Computed values

NbMoSe4 [Cm] by PBE -> density of states within about 0.2 eV of the Fermi level 0.546 states/eV per atom
InGa3C3 (11-20) surface [P-6m2], 8.6 Å thick layer by WC -> density of states within about 0.2 eV of the Fermi level 0.278 states/eV per atom
ordered Ge0.25Si0.75 [P3m1] by HSEsol -> computed widest gap near the Fermi level 0.878 eV, computed gap between filled and empty levels 0.878 eV
ZrAsBr [P3m1], 2D sheet, 1 layer thick by LDA (remark: doubtful) -> electron affinity 3.97 eV
C15 HfZn2 [Fd-3m], neutral point defect Zn_Hf, 24 atoms per supercell by PBE -> density of states within about 0.4 eV of the Fermi level 0.710 states/eV per atom
ilmenite LiNbO3, point defect Hf_Nb, 1-in-8 replacement by revTPSS -> net spin moment of the cell 1 μB, largest spin moment on one atom 0.076 μB
ordered Mg0.5Zn0.5I2 [P2/m], 2D sheet, 2 layers thick by LDA -> electron affinity 4.53 eV
WMo3Te4SSe3 [Pm] by rev-vdW-DF2 -> hole mass (harmonic mean over directions) 1.534 m_e, energy of mixing from WMo3S5Se3 and WMo3Te5Se3 in the Pm structure 8.577 meV/atom